| Crystal | Space group | Case | Theory | Remark | Result |
|---|---|---|---|---|---|
| Si-rich a-SiN:H (13% H) containing one added Co atom | - | charge state 0, averaged over the lowest-energy site in each cell | PBEsol on r2SCAN geometries | not checked against measurements; the glass is a bond-switching model; the glass settled further in some cells; this method may prefer other sites | incorporation energy with respect to bulk Co 1.36 eV; E$_{sol}$ vs. isolated Co atom -4.46 eV |
| glassy Y$_{2}$Si$_{2}$O$_{7}$ | - | reaction Si-O + NH3 → Si-NH2 + H-O of one molecule with one Si-O bond, 3 typical bonds, averaged | r2SCAN on r2SCAN+rVV10 geometries | barely checked against measurements; a learned potential made the glass; probably about 0.2 eV too low, to judge by coupled cluster on molecules; the search is unsure in glasses with a metal; at some sites a higher saddle may lie on the way; at some sites it includes a lasting rearrangement of the glass; at some sites the H passes by way of another atom | transition-state energy relative to the gas-phase molecule and pristine glass 2.80 eV |
| an extra Zn atom in amorphous Na2Si2O5 | - | charge +2, mean over cells | r²SCAN | not checked against measurements; a learned potential made the glass; a lower path may be missing | E$_{m}$ for migration 10 Å away from the lowest-energy site 1.77 eV |
| GaN(10$\bar{1}$0) with 1 ML NH$_{2}$ atop surface Ga and 1 ML H atop surface N (one per site) | - | band of the antisymmetric N-H stretch of weakly hydrogen-bonded NH2 bonded to Ga (one mode per cell) at the reacting site after the step N-H* + HfCl4 → N-HfCl3* + HCl, 1.0 nm² per periodic cell | r2SCAN+rVV10 | the product may have lower forms | harmonic frequency 3529 cm⁻¹; harmonic frequency with H replaced by D 2598 cm⁻¹ |
| non-crystalline Ga$_{2}$O$_{3}$ | - | O atom (bonded to 3 Ga; 3.78 Å from the defect) at an O vacancy with one H 2.9 Å away (charge -1; as H on metal; the missing O was bonded to 3 Ga; the metals nearest to the vacant site are Ga at 1.3 Å, Ga at 1.6 Å, Ga at 2.6 Å, Ga at 3.5 Å and Ga at 3.5 Å) | r²SCAN | such values missed their lab check; a learned potential made the glass; metals trap two of the electrons | ¹⁷O C_Q 4.97 MHz; asymmetry η$_{Q}$ of the quadrupole coupling tensor 0.52 |
| amorphous gallium zinc oxide with an atomic Ga:Zn ratio of 5:1 | - | O atom (bonded to 3 Ga; 3.08 Å from the defect) at interstitial H (charge +1; as a hydroxyl; nearest metals Ga at 2.4 Å, Ga at 2.4 Å, Ga at 2.8 Å, Zn at 2.9 Å and Ga at 3.0 Å) | HSE06 on r2SCAN geometries | such values missed their lab check; a learned potential made the glass | ¹⁷O C_Q 5.92 MHz |
| free-standing ZrO$_{2}$ slab (parent phase: monoclinic P21/c, orientation: (001), cation layers: 6) | - | 2 × 1 lateral supercell, no passivation, Ba_Zr ×1 and V_O ×1 per 54 Å² cell, dopants in the outermost cation plane | one-shot HSE06 on r2SCAN+rVV10 orbitals and geometries | not checked against measurements; the k-mesh can miss a band edge | vacuum level on the side nearer the dopants minus the valence band edge energy 6.51 eV; ionization energy at the surface far from the dopants 8.74 eV; electron affinity χ on the dopant side 1.78 eV; electron affinity of the far surface 4.01 eV; computed bandgap energy (counting any surface states) 4.73 eV |
| cubic Y$_{2}$O$_{3}$ | Ia$\bar{3}$ | Al-for-Y substitution next to a Ca-for-Y substitution, charge 0, spin 1/2, on the Y site with 6 O at a mean 2.28 Å and the Y site with 6 O at a mean 2.28 Å, about C1 symmetry, nucleus: Y with 6 O at 2.23 to 2.38 Å, 2.28 Å from the atom with the most spin | r2SCAN on HSE06 geometries | a lower, rearranged state exists; the isotropic part lacks core polarization | ⁸⁹Y Fermi contact coupling a$_{iso}$ 6.75 MHz; Y-89 axial HFCC b (A∥ = a$_{iso}$ + 2b) 0.07 MHz |
| Mo_Ge-doped rutile-type GeO$_{2}$ (P42/mnm) at 4.17% Ge-site occupancy (1.5×10^21 cm^-3) | - | periodic dopants in charge state q = 0, undoped lattice parameters from r2SCAN, w/o SOC | LAK on r2SCAN geometries | not checked against measurements; other states lie between the host-like edges | computed doped-supercell band gap (filled to empty bands, sampled k-points) 0.853 eV |
| monoclinic ZrO$_{2}$ | P2$_{1}$/c | Ti-for-Zr substitution, charge -1, spin 1/2, about C1 symmetry, nucleus: O with 3 Zr at 2.13 to 2.25 Å and 1 Ti at 2.20 Å, 2.2 Å from the atom with the most spin | PBEsol on HSE06 geometries | - | ¹⁷O Fermi contact term 2.54 MHz; anisotropic part b of the ¹⁷O hyperfine interaction (A∥ = a$_{iso}$ + 2b) -1.54 MHz; ¹⁷O quadrupolar coupling constant C$_{Q}$ -0.62 MHz; spin density integrated over the atom's Voronoi cell 0.011 electrons |
| zinc-blende CdTe | F-43m | P on Cd's site, with the pure elements as reservoirs | r2SCAN+rVV10 with HSE06 band edges | not checked against measurements | ΔH$_{f}$ (E$_{F}$ = E$_{VBM}$ + E$_{g}$/2) 2.91 eV; energetically most favorable charge state, Fermi level halfway between VBM and CBM 1 e |
| θ-Al$_{2}$O$_{3}$ | - | Hf-for-Al substitution, Al site in a shell of 6 O, mean radius 1.93 Å, charge states +1 and 0 with net moments of 0 μB and 1 μB respectively | HSE | - | (1+/0) donor level above the valence band 5.66 eV; (1+/0) donor level below the conduction band 0.91 eV |
| magnesium oxide (MgO) | - | Ag-for-Mg substitution, total magnetization (μB): 1 for q = 0, 0 for q = -1 | r²SCAN | such values missed their lab check | photoluminescence linewidth at 0 K for recombination of a conduction-band electron with the defect in charge state 0 0.71 eV; PL band width W(0 K) for hole capture by the -1 state 0.59 eV |
| gaseous BHEt2 | - | name: diethylborane | binary-encounter-Bethe (BEB) theory on G0W0 levels//ωB97X-D3(BJ) | not checked against measurements | electron ionization (EI) cross-section peak energy 71 eV |
| GeTe | R3m | polar rhombohedral structure, in biaxial tension in (11-20), equal strains in the plane, free along its normal | r²SCAN | - | stored elastic energy when biaxially strained by 0.8% 0.9 meV/atom; stored elastic energy when biaxially strained by 2% 4.8 meV/atom; stored elastic energy when biaxially strained by 4% 17.1 meV/atom; stored elastic energy when biaxially strained by 6% 35.1 meV/atom |
| the reaction MoF6* → MoF5* + F* on Si-terminated Mo3Si(110) precovered with 5.2 I per nm² | - | 1.35 nm² cell | harmonic transition-state theory on RPBE//rev-vdW-DF2 | any barrier to entering the layer is left out; may be too fast, as any rise to the separated fragments isn't counted | log10 of the reactive sticking coefficient at 300 °C, neglecting site blocking by the layer -1.5 |
| amorphous indium zinc oxide with an atomic In:Zn ratio of 5:1 | - | O atom (bonded to 4 In at 2.12 to 2.63 Å), sample 4, generated by quenching, no defect introduced | LAK on r2SCAN geometries | such values missed their lab check; a learned potential made the glass | ¹⁷O C_Q 2.91 MHz |
| bare hexagonal La$_{2}$O$_{3}$(0001) surface | - | surface O atom (bonded to 4 La; 0.8 Å below the adsorbate-free surface's top heavy atom) beside intact adsorbed HfCl4, adsorbed at an areal density of 0.83/nm² | r2SCAN ΔSCF on r2SCAN+rVV10 geometries | its lab check passed, but had no case like this; the substrate's O line converged slowly; a little less sure, as it converged slowly | O 1s BE shift from the substrate signal -0.09 eV; final-state (screening) contribution to the O 1s binding energy shift from the substrate line 0.14 eV |
| decomposition CHCHCH* → C$_{2}$H$_{2}$* + CH* on CuAl(001) in its η2 phase (Al/Cu-terminated, axes b < c < a) | - | - | rev-vdW-DF2 | the surface itself rearranges | transition-state C–C bond length for the bond being broken 2.04 Å; ν$_{imag}$ of the transition state (magnitude, slab frozen) 426 cm⁻¹; net adsorbate charge at the transition state from Bader analysis -2.77 e; zero-point energy correction to the forward activation energy -0.09 eV |
| N replacing O near the interface of an amorphous SiO$_{2}$ layer on amorphous InGaZnO$_{4}$ | - | a-InGaZnO$_{4}$ side, 2.5 Å from interface 1, local coordination 1 Ga + 1 In + 1 Zn | HSE | one site in one model; a nearby site is lower; a lower state of another sort isn't counted; includes a wider rearrangement of the stack; not converged with the cell's size; an unsure charge correction; its depth differs with its charge; this method missed its lab check | effective U for charge state +4 -0.09 eV |
| reaction CH$_{2}$CHCH$_{2}$* + O* → CH$_{2}$CHCH* + OH* on the Rh(100) surface | - | - | RPBE//rev-vdW-DF2 | not checked against measurements | energy change of the surface reaction, each species adsorbed on its own -0.15 eV |
| Si–N bond cleavage in Si(OH)$_{2}$F-NHSiH$_{3}$ (a silicon nitride cluster model) by OH⁻ with N(CH$_{3}$)$_{4}$⁺ in aqueous solution | - | 3 additional explicit water molecules, 1 M preassociated etchant, associative pathway | LC-ωPBE-D3(BJ)/SMD//B3LYP-D4 | this method missed its lab check | ΔG of the reactant complex vs. separated reactants (25 °C) -35.7 kJ/mol; Gibbs free energy of the first transition state (Si-O bond formation and 2 H transfers) relative to the separated reactants at 25 °C 30.9 kJ/mol; ΔG(INT1, adduct) at 25 °C relative to separated reactants -26.2 kJ/mol; TS2 free energy referenced to the free reactants (H-transfer step, T = 25 °C) 11.8 kJ/mol; ΔG(separated reactants → adduct Int2) at 25 °C 6.1 kJ/mol; G(INT3, adduct) − G(separated reactants) at 25 °C -4.9 kJ/mol |
| amorphous indium zinc oxide with an atomic In:Zn ratio of 2:1 | - | In atom (neighbours O at 2.08, 2.11, 2.14, 2.29, 2.38 and 2.53 Å; nearest metal In at 3.15 Å; 2.24 Å from the defect) at an O vacancy (charge +2; the missing O was bonded to 3 In; nearest metals In at 2.0 Å, In at 2.0 Å, In at 2.2 Å, In at 3.4 Å and In at 3.4 Å) | r²SCAN | such values missed their lab check, which had only other elements; a learned potential made the glass | ¹¹⁵In NQCC (C_Q) 213 MHz; asymmetry η$_{Q}$ of the quadrupole coupling tensor 0.57 |
| O vacancy with added N near the interface of orthorhombic Hf$_{0.5}$Zr$_{0.5}$O$_{2}$(100) on amorphous Al$_{2}$O$_{3}$ | - | in the amorphous Al$_{2}$O$_{3}$, 0.7 Å away from interface 1 | HSE | one site in one model; a lower structure may be missing; not checked against measurements | binding energy (positive if bound) relative to a free N atom (Fermi level at mid-gap of orthorhombic Hf0.5Zr0.5O2) 2.54 eV |
| HfZrO4 | Pc | Al on Zr's site next to Ti on Hf's site, an ordered alloy, in its lowest form at each charge | DD-r2SCAN | the supercell may bias an open shell's anisotropy; not checked against measurements | minimum eigenvalue of the elastic dipole tensor P(q = -2), electron chemical potential at the VBM (positive for a defect that expands the host) -8.4 eV; intermediate principal value of the elastic dipole tensor (positive = expansive) for charge state -2, Fermi level at the VBM -1.2 eV; maximum eigenvalue of the elastic dipole tensor P$_{ij}$ for q = -2 and E$_{F}$ = E$_{VBM}$ (positive = expansive) 4.9 eV |
| the reaction ScCp2Cl* → ScCp2* + Cl* on Al/Sc-terminated Al3Sc(111) precovered with 6.9 Cl per nm² | - | 2.03 nm² cell | r2SCAN+rVV10//rev-vdW-DF2 | the same calculation in rev-vdW-DF2 missed its lab check on clean surfaces' barriers; the barrier may be too high, as the path starts above the reactants' lowest state; any barrier to entering the layer is left out | transition-state energy referenced to the vapour-phase reactant -0.43 eV |
| bare (111)-oriented copper surface | - | surface Cu atom (bonded to 9 Cu, and to N of the adsorbate; 0.2 Å above the adsorbate-free surface's top heavy atom) beside intact adsorbed (3-dimethylaminopropyl)dimethylindium, adsorbed at an areal density of 1.14/nm² | r2SCAN on r2SCAN+rVV10 geometries | partly dissociated, with a bond stretched by over 18%; at best metastable, as a reacted form is lower | Bader charge on Cu in the ground state 0.16 e; Bader atomic charge q(Cu) in the core-hole final state, hole charge counted 0.66 e |
| reaction SiCH3* → CH3* + Si* on Co/Si-terminated CoSi(100) precovered with 6.8 N per nm² | - | slab cell with a surface area of 1.17 nm² | RPBE//rev-vdW-DF2 | the layer has a lower arrangement that the search missed; the surface itself rearranges; counts from the reactant's rearranged layer; may include a further rebuilding of the surface | TS energy shift, covered minus clean surface, gas-referenced 0.00 eV |
| initially bare Au(100), after adsorbing 17.8 S per nm² | - | 1.34 nm² cell | r2SCAN+rVV10 | a rebuilt layer, which a real surface needn't reach | mean Bader charge on the unmodified surface, lifted Au bonded to 2 added S 0.00 e; ⟨q$_{Bader}$⟩ after modification, lifted surface Au bonded to 2 added S 0.19 e; avg. d(Au–Au) of intact backbonds before modification (lifted surface Au bound to 2 added S) 2.894 Å; ⟨d_Au–Au⟩ of intact back bonds on the modified surface (lifted surface Au bearing 2 added S) 3.175 Å |
| (CH$_{3}$)$_{3}$CNH$_{2}$ adsorbed on Ru(0001) with an Cl precoverage of 5.9 nm⁻² | - | slab cell with a surface area of 1.02 nm² | RPBE//rev-vdW-DF2 | the same calculation in rev-vdW-DF2 missed its lab check on clean surfaces | adsorbate binding energy (negative = attractive) 0.00 eV; change in adsorption energy relative to the clean surface (positive = weaker binding) 0.31 eV |
| surface obtained by adding 0.8 O atoms per nm² to bare Al(100) | - | recoil ejection of O from the surface, outward normal impulse on an outermost oxygen atom bound to the surface via 3 aluminum neighbors, 1.27 nm² simulation cell at 0 K | r2SCAN molecular dynamics | this method missed its lab check on differences between elements' cohesive energies; from the kinematics of one elastic head-on hit from behind, so not a sputtering threshold | minimum incident He ion energy to reach the recoil threshold 13.8 eV; minimum incident Ne ion energy to reach the recoil threshold 8.92 eV; minimum incident Ar ion energy to reach the recoil threshold 10.8 eV; minimum incident Kr ion energy to reach the recoil threshold 16.4 eV; minimum incident Xe ion energy to reach the recoil threshold 22.7 eV; minimum incident electron energy to transfer the threshold recoil energy 60.6 keV |
| rhombohedral perovskite LaAlO$_{3}$ | - | Ge-for-La substitution | G₀W₀@r2SCAN + r2SCAN relaxation energies | r2SCAN misplaces the host's 4f levels; the host's gap may be too narrow; not converged with the cell's size; not checked against measurements | (1+/1-) transition level above the valence band 2.04 eV |